Calculated properties

A (110)-oriented surface of monoclinic HfCu$_{2}$Se$_{2}$Te [C2/m, no. 12] (11.5 Å thick) was studied in HSE06, where its E$_{surf}$ equals 0.48 J m⁻².

Within PBEsol, the (001) surface of Pt2AuAg8 [C2/m] (18.3 Å film) is found to have an E$_{surf}$ of 1.62 J m⁻².

Within MACE-MPA-0 (machine-learned potential), the (10-10) surface of AlGeO3 [P-31m] (4.2 Å film) is found to have an E$_{surf}$ of 1.10 J m⁻².

A (001)-oriented surface of orthorhombic AgAu [Pmma, no. 51] (10.0 Å thick) was studied in EAM (force field), where its E$_{surf}$ equals 1.19 J m⁻².

Within r2SCAN, a (110)-oriented surface of tetragonal Al$_{3}$FeMn$_{2}$ [P4/mmm, no. 123] (4.0 Å thick) (remark: doubtful: it includes the strain energy of another functional's geometry) is found to have an E$_{surf}$ of 1.58 J m⁻².

A (100)-oriented surface of tetragonal GaRh$_{2}$V [I4/mmm, no. 139] (7.8 Å thick) was studied in MACE-MPA-0 (machine-learned potential), where its E$_{surf}$ equals 1.92 J m⁻².

Within HSE06, a (10-10)-oriented surface of hexagonal InRhLa [P-62m, no. 189] (6.5 Å thick) (remark: doubtful: it includes the strain energy of another functional's geometry) is found to have an E$_{surf}$ of 1.06 J m⁻².

A (11-20)-oriented surface of rhombohedral Ga$_{2}$Fe$_{3}$ [R-3m, no. 166] (4.0 Å thick) was studied in PBEsol+SOC, where its E$_{surf}$ equals 1.91 J m⁻².

Within PBEsol, a (010)-oriented surface of monoclinic GaIn$_{3}$PSb$_{3}$ [Cm, no. 8] (6.6 Å thick) is found to have an E$_{surf}$ of 0.51 J m⁻².

Within r²SCAN+D3(BJ)-ATM, a (010)-oriented surface of orthorhombic VCa$_{2}$O$_{4}$ [Pbam, no. 55] (9.2 Å thick) is found to have an E$_{surf}$ of 1.62 J m⁻².

Within r²SCAN+D3(BJ), a (100)-oriented surface of orthorhombic SnAg$_{5}$ [Cmmm, no. 65] (8.4 Å thick) (remark: doubtful: it includes the strain energy of another functional's geometry) is found to have an E$_{surf}$ of 1.19 J m⁻².

A (100)-oriented surface of tetragonal Hg$_{3}$STe$_{2}$ [I-4m2, no. 119] (6.7 Å thick) was studied in r2SCAN, where its E$_{surf}$ equals 0.18 J m⁻².

Within SevenNet-0 (machine-learned potential), a (001)-oriented surface of tetragonal CrW [P4/nmm, no. 129] (6.0 Å thick) is found to have an E$_{surf}$ of 3.91 J m⁻².

A (100)-oriented surface of tetragonal NiNdSb$_{2}$ [P4/nmm, no. 129] (4.3 Å thick) was studied in PBEsol, where its E$_{surf}$ equals 0.86 J m⁻².

Within PET-MAD-S 1.6 (machine-learned potential), a (110)-oriented surface of tetragonal Al$_{3}$NiRh$_{2}$ [P4/mmm, no. 123] (6.3 Å thick) is found to have an E$_{surf}$ of 1.92 J m⁻².

A (110)-oriented surface of tetragonal CaSrO$_{2}$ [P4/mmm, no. 123] (12.4 Å thick) was studied in r2SCAN, where its E$_{surf}$ equals 0.61 J m⁻².